Computed values

monoclinic hafnium oxide, Ti_{i}, overall spin moment 1 μB when the defect charge is +3, 0 μB when it is +2 / r2SCAN meta-GGA (remark: the spin is unsure; the host also self-traps holes; such energies were too low in their lab check) / vertical optical emission energy, defect to valence band, charge +2 before capture 1.61 eV / E_abs for hole photoemission to the valence band from q = +3 (vertical) 3.31 eV